Fr3Ca2Cl7 (I4/mmm); r²SCAN+rVV10; energy above the convex hull: 3 meV/atom; mass per unit volume: 4.07 g/cm³; spin-orbit-corrected formation energy per atom: -2.601 eV atom⁻¹